[HSE06] c-silicon, Ag_Si center, charge -2, spin 1/2, about C1 symmetry, nucleus: Ag with 4 Si at 2.40 to 2.44 Å, part of the defect, 2.44 Å from the atom with the most spin: net spin on the atom (in its Voronoi cell) = 0.167 electrons, net s spin on the atom (in its PAW sphere) = -0.001 electrons, net p spin on the atom (in its PAW sphere) = 0.026 electrons, net d spin on the atom (in its PAW sphere) = 0.044 electrons
[PBEsol on HSE06 geometries] 4H-silicon carbide, N_C–P_C complex, 4H polytype, charge +1, spin 1/2, on the hexagonal site of C and the hexagonal site of C, about C1 symmetry, nucleus: Si with 3 C at 1.86 to 1.87 Å and 1 N at 1.88 Å, 3.14 Å from the atom with the most spin (remark: sensitive to the k-mesh): net spin on the atom (in its Voronoi cell) = 0.024 electrons
[HSE06] monoclinic HfO2 (P21/c), Mg on Hf's site next to a vacancy of O, charge -1, spin 1/2, on the O site with 3 Hf at a mean 2.08 Å, about C1 symmetry, nucleus: Hf with 6 O at 2.04 to 2.23 Å, 3.39 Å from the atom with the most spin: net spin on the atom (in its Voronoi cell) = 0.244 electrons, net s spin on the atom (in its PAW sphere) = 0.004 electrons, net p spin on the atom (in its PAW sphere) = 0.007 electrons, net d spin on the atom (in its PAW sphere) = 0.114 electrons
[PBEsol on HSE06 geometries] beta-silicon nitride (P6_3/m), Ta_i center, charge +3, spin 1, about S6 symmetry, nucleus: Si with 4 N at 1.73 to 1.75 Å, 5.77 Å from the atom with the most spin, mean of 6 alike: net spin on the atom (in its Voronoi cell) = 0.001 electrons